Computed values

[PBE+D3] cubic neodymium hexaboride (space group Pm3̄m, no. 221): elastic constant C33 = 482 GPa, elastic constant C44 = 70.3 GPa, elastic constant C66 = 70.3 GPa [lab value: C44 59 GPa (single crystal, 200 K, ultrasonic)]